With transition-state theory on r2SCAN+rVV10, we obtain for MoOCl4 adsorbed on a full inhibitor layer of 3-hexyne (bound by hexyne → C6H9* + ½ H2; 3.4 per nm²), less one molecule per cell, on bare tungsten(110) (supercell area 1.48 nm², p_gas = 10 Pa) (remark: not checked against measurements; with estimated vibrations) a log10(equilibrium coverage) of the molecularly adsorbed species at 400 °C, as a fraction of sites and with reactions neglected of 0.0. Calculations on dicarbonyl(cyclopentadienyl)(ethyl)ruthenium adsorbed on SiOCH model surface of methylated a-SiO2 (2.8 Si-CH3/nm², 1.4 OH/nm²) (supercell area 1.45 nm², p_gas = 10 Pa) with transition-state theory on rev-vdW-DF2//r2SCAN+rVV10 (remark: not checked against measurements; one patch of a glass that a learned potential made; the slab may have a lower form) yield a log10(equilibrium coverage) of the molecularly adsorbed species at 250 °C, as a fraction of sites and with reactions neglected of -8.6. Calculations on tetrakis(dimethylamido)hafnium adsorbed on a full inhibitor layer of pivalic acid (bound by tBuCOOH → C5H9O2* + ½ H2; 3.4 per nm²), less one molecule per cell, on bare Cu(111) (1.48 nm² cell, gas at 10 Pa) with transition-state theory on r2SCAN+rVV10 (remark: not checked against measurements; the inhibitors move aside, over an unknown barrier; with estimated vibrations) yield a log10(equilibrium coverage) of the molecularly adsorbed species at 250 °C, as a fraction of sites and with reactions neglected of -1.7. With transition-state theory on rev-vdW-DF2//r2SCAN+rVV10, we obtain for (tert-butyl)(dimethylamino)dimethylsilane adsorbed on amorphous Al2O3 with 7.2×10¹⁴ OH/cm² (supercell area 1.11 nm², p_gas = 10 Pa) (remark: not checked against measurements; one patch of a glass that a learned potential made; the slab has a lower form) a log10(equilibrium coverage) of the molecularly adsorbed species at 250 °C, as a fraction of sites and with reactions neglected of -6.2. Calculations on MoO2Cl2 adsorbed on a full inhibitor layer of benzoic acid (bound by PhCOOH + NH2* → C7H5O2* + NH3; 4.3 per nm²), less one molecule per cell, on NH2/NH-terminated amorphous Si3N4 (4.3 NH2/nm², 4.3 NH/nm²) (supercell area 1.16 nm², p_gas = 10 Pa) with transition-state theory on optB88-vdW//r2SCAN+rVV10 (remark: not checked against measurements; one patch of a glass that a learned potential made; the slab has a lower form; with estimated vibrations) yield a log10(equilibrium coverage) of the molecularly adsorbed species at 400 °C, as a fraction of sites and with reactions neglected of -7.7. Calculations on bis(tert-butylimido)bis(dimethylamido)molybdenum adsorbed on a full inhibitor layer of butylphosphonic acid (bound by BuPO3H2 → PC4H10O3* + ½ H2; 5.6 per nm²), less one molecule per cell, on clean TiN(100) (supercell area 1.78 nm², p_gas = 10 Pa) with transition-state theory on r2SCAN+rVV10 (remark: not checked against measurements; with estimated vibrations) yield a log10(equilibrium coverage) of the molecularly adsorbed species at 250 °C, as a fraction of sites and with reactions neglected of -9.8. With transition-state theory on optB88-vdW//r2SCAN+rVV10, we obtain for butyltrihydroxysilane adsorbed on bare Ru(0001) (1.01 nm² cell, gas at 10 Pa) (remark: not checked against measurements) a log10(equilibrium coverage) of the molecularly adsorbed species at 250 °C, as a fraction of sites and with reactions neglected of -1.6. Calculations on tetrakis(dimethylamido)hafnium adsorbed on a full inhibitor layer of acetylacetone (enol) (bound by Hacac → C5H7O2* + ½ H2; 3.3 per nm²), less one molecule per cell, on bare molybdenum(110) (supercell area 1.54 nm², p_gas = 10 Pa) with transition-state theory on rev-vdW-DF2//r2SCAN+rVV10 (remark: not checked against measurements; with estimated vibrations) yield a log10(equilibrium coverage) of the molecularly adsorbed species at 250 °C, as a fraction of sites and with reactions neglected of -9.7. With transition-state theory on ωB97M-V//r2SCAN+rVV10, we obtain for dimethylbis(methylcyclopentadienyl)hafnium adsorbed on a full inhibitor layer of aniline (bound by aniline + OH* → C6H6N* + H2O; 4.2 per nm²), less one molecule per cell, on amorphous HfO2 with 6.7×10¹⁴ OH/cm² (supercell area 1.19 nm², p_gas = 10 Pa) (remark: not checked against measurements; one patch of a glass that a learned potential made; with estimated vibrations) a log10(equilibrium coverage) of the molecularly adsorbed species at 250 °C, as a fraction of sites and with reactions neglected of -5.9.